DFT results

* Ba2MgGe2O7 (space group P-421m): r²SCAN+D3(BJ) (remark: doubtful: it includes the strain energy of another functional's geometry) energy of formation -2.64 eV/atom
* Au3GeSb (space group P-1), (010) surface, 6.2 Å film: HSE06 hybrid DFT (remark: doubtful) work function 4.63 eV
* tetragonal Al8 Ba4 Ga6 Ge1 Si1 (space group I-42m, #121): SG4 energy of mixing from Ba2Ga3Al4Ge and Ba2Ga3Al4Si in the P-4m2 structure -0.399 meV/atom
* orthorhombic Ba1 La2 Mg1 O5 (space group Immm, #71), neutral La monovacancy, 45 atoms/cell: TASK net spin moment of the cell 2.998 μB, largest spin moment on one atom 0.504 μB
* monoclinic Cl1 Cs1 F2(0 1 0) (space group C2/m, #12), 12.1 Å thick film: DFT (PBEsol) electron affinity 2.76 eV
* hexagonal Hg1 P2(11-20) (space group P63/mmc, #194), 8.2 Å thick film: r2SCAN meta-GGA (remark: doubtful: it includes the strain energy of another functional's geometry) surface energy 0.48 J/m2
* V4Se7S (space group P3m1): r²SCAN+D3(BJ) (remark: doubtful: it includes the strain energy of another functional's geometry) energy of mixing from VSe2 and VS2 in the P-3m1 structure -4.267 meV/atom
* monoclinic Ga4 Mg2 Y1(0 0 1) (space group C2/c, #15), 11.5 Å thick film: r2SCAN meta-GGA density of states within about 0.2 eV of the Fermi level 0.441 states/eV per atom
* tetragonal Ca1 La1 Zn1(1 0 0) (space group I4mm, #107), 9.0 Å thick film: r²SCAN+SOC density of states within about 0.2 eV of the Fermi level 1.117 states/eV per atom
* monoclinic Cd2 Hg1 Te6 Zn3 (space group Cm, #8): PET-OMat-S+D3(BJ) (machine-learned potential) elastic Debye temperature 171.9 K
* rhombohedral Cd2 S3 Se2 Zn3(11-20) (space group R3m, #160), 8.0 Å thick film: DFT-LDA calculated smallest direct gap 1.675 eV
* trigonal Mg2 Pd2 Sc1 (space group P-3m1, #164), Ag substituting for Mg, 1 of 12 replaced: optB88-vdW density of states within about 0.4 eV of the Fermi level 0.539 states/eV per atom
* CdI2-type tin diselenide, Lu substituting for Sn, 1 of 9 replaced: TM calculated widest gap near the Fermi level 0.490 eV, calculated gap between filled and empty levels 0.000 eV; vs lab value: SnSe2 (P-3m1): band gap = 1.03 eV (n-type)
* Hf2AgCu (space group P4mm), (110) surface, 14.1 Å film: DFT (PBEsol) density of states within about 0.2 eV of the Fermi level 0.647 states/eV per atom
* monoclinic Ba3 Ga4 Si2(1 1 0) (space group C2/m, #12), 4.0 Å thick film: DFT (PBEsol) surface energy 0.82 J/m2
* Al5 Rh1 Ru4, film, in (110) orientation,, ~9 Å slab cut parallel to {310} of the cubic parent structure, with Pt occupying the outermost Al sites: DFT (PBEsol) work function 4.96 eV